Calculations on a complex of a vacant oxygen site and lanthanum incorporated on the hafnium sublattice in monoclinic hafnium oxide (charge +2, spin 1/2, on the O site with 3 Hf at a mean 2.08 Å, about C1 symmetry, nucleus: Hf with 6 O at 1.98 to 2.13 Å, 2.13 Å from the atom with the most spin) with PBEsol on HSE06 geometries (remark: the isotropic part lacks core polarization) yield an isotropic ¹⁷⁷Hf hyperfine coupling a of -16.9 MHz and an axial ¹⁷⁷Hf hyperfine coupling b (A∥ = a + 2b) of 0.01 MHz.